Computed values

| crystal | symmetry | case | theory | local magnetic moment on O [Bohr magnetons] |
|---|---|---|---|---|
| Co | Fm-3m | O atom adsorption on the (111) surface, unreconstructed stepped (332) surface, 11.3 Å wide terraces, close-packed B steps with triangular microfacets, O adsorbed in fcc hollows at the terrace center every 7.3 Å parallel to the step, each bound to 3 terrace Co | RPBE on rescaled PBEsol geometries | 0.2 |